A surface Hf atom (bonded to 6 O, and to C of the adsorbate; 0.9 Å below the adsorbate-free surface's top heavy atom) beside intact adsorbed ZnEt2 on clean m-HfO2(-111) (θ = 0.76 nm⁻²) was studied in PBEsol ΔSCF on r2SCAN+rVV10 geometries (remark: its lab check passed, but had no case like this; less sure for a transition metal in a compound), where its Hf 4f7/2 core-level shift with respect to the substrate line equals 0.01 eV.